Computed values

- C dangling bond (backed by three Si) with added OH near the interface of SiO2 on the polar faces of 4H-SiC, 0.9 Å into the 4H-SiC from interface 2, the C face, (000-1), of 4H-SiC against SiO2: r²SCAN (remark: one site in one model; shallow levels aren't counted; a lower structure may be missing) charge state stable throughout the bandgap of 4H-SiC 0.00 e